{"formula": "Cd3HgS2Se2", "sg": "R3m, #160", "xc": "HSE06", "calculated energy gap [eV]": 1.17}
{"formula": "BiO6ScSr2", "sg": "Fm-3m, #225", "xc": "HSE06", "calculated energy gap [eV]": 3.97}